formula	case	functional	remark	result
clean (-111) facet of m-HfO2	band of the symmetric C-H stretch of CH3 bonded to Si (the lower in wavenumber of 2 such; one mode per cell) at the reacting site after the step SiMe2(NMe2)2 → SiMe2(NMe2)* + NMe2*, 1.3 nm² cell	r2SCAN+rVV10	the product may have lower forms	mean length of the stretching bonds 1.099 Å; Cartesian force constant between the bond's two atoms (along the bond) 29.0 eV/Å²
gas-phase oxidative addition Ru(CH3)Cp(CO) + CH4 → RuH(CH3)2Cp(CO)	-	transition-state theory with Eckart tunneling on PBE0-D3(BJ)//ωB97X-D3(BJ)	the same calculation in ωB97M-V missed its lab check on rates; one step's saddle wasn't found in DFT; may be far slower at low pressure	log10 of the rate constant in cm³ molecule⁻¹ s⁻¹ (100 °C, high-pressure limit) -15.3; log10 of the rate constant in cm³ molecule⁻¹ s⁻¹ (200 °C, high-pressure limit) -15.0; log10 of the rate constant in cm³ molecule⁻¹ s⁻¹ (300 °C, high-pressure limit) -14.7; log10 of the rate constant in cm³ molecule⁻¹ s⁻¹ (400 °C, high-pressure limit) -14.5